Calculated properties

formula & symmetry & system & functional & remark & result \\
\hline
AgLaSSe₂Sr & Cmcm & - & r2SCAN+D3(BJ)-ATM & - & calculated smallest valence-to-conduction band gap at the same k-point 2.301 eV \\
Ag₂PbS₄Zn & I4̄ & - & DFT-PBEsol & - & C44 23.30 GPa; Poisson's ratio (Hill) 0.378; isotropic aggregate V_P 3.912 km s⁻¹; shear sound speed (polycrystalline) 1.731 km s⁻¹; Debye temperature (elastic) 204.6 K \\
AgCaP & P6₃/mmc & - & DFT-HSE06 & - & calculated smallest valence-to-conduction band gap at the same k-point 0.922 eV \\
LiMg₃Sc₈ & Cm & - & r2SCAN+D3(BJ) & - & volume 23.1 A^3/atom \\
SrAgPO4 & Cmcm & - & MACE-MPA-0 (machine-learned potential) & - & maximum zone-centre phonon frequency ω_max of the modelled cell 996.4 1/cm \\
BaBr₅SbSr₃ & Imm2 & (010) plane strained biaxially by -2.4% & DFT-HSE06 & - & calculated smallest valence-to-conduction band gap at the same k-point 1.923 eV \\
Rh₂SnY & I4/mmm & - & PBEsol+DMFT & - & long-time d-shell moment in the paramagnet (maximum over sites) 0.031 μ_B; largest instantaneous d-electron local moment 1.171 μ_B; ratio of the quasiparticle effective mass to the band mass 1.081 \\
In6N2P2SbAs & P1 & - & r2SCAN+SOC & - & density of electronic states g(E) within roughly 0.4 eV on either side of the Fermi level 0.059 states/eV per atom \\
BiLaNa₂S₃Te & Pm & uniaxial strain ∥ [001]: +1% & GW (G0W0 from r2SCAN) & - & calculated band gap 2.77 eV \\
CuRb₅Sb₂ & R3̄m & - & DFT-r2SCAN & - & average electron effective mass 0.21 m₀ \\
AuNi₄ & R3̄m & under 6 GPa & HSEsol & doubtful: the cell isn't fully relaxed & calculated band gap 0.00 eV \\
CaPb₂S₃ & P3̄m1 & - & PET-OMat-S (machine-learned potential) & - & volume 26.0 A^3/atom \\